Computed values

* CdS (cadmium sulfide) [P6<sub>3</sub>mc], S<sub>Cd</sub> center, Wyckoff position 2b at (1/3, 2/3, 0.25): DD-RSH-CAM (2+/+) thermodynamic transition level above the valence band edge 0.45 eV, (2+/+) thermodynamic transition level below the conduction band edge 2.32 eV, (+/0) thermodynamic transition level above the valence band edge 1.28 eV, donor ionization energy (+/0) 1.50 eV, acceptor ionization energy (0/-) 2.22 eV, (0/-) thermodynamic transition level below the conduction band edge 0.56 eV
* α-magnesium pyrovanadate [P2<sub>1</sub>/c], Mg<sub>V</sub> center, at (0.36, 0.74, 0.03) on a 4e lattice site: HSE06 hybrid DFT (remark: further charges may be stable) (-/2-) thermodynamic transition level above the valence band edge 3.30 eV, (-/2-) thermodynamic transition level below the conduction band edge 1.48 eV, (2-/3-) thermodynamic transition level above the valence band edge 3.61 eV, (2-/3-) thermodynamic transition level below the conduction band edge 1.18 eV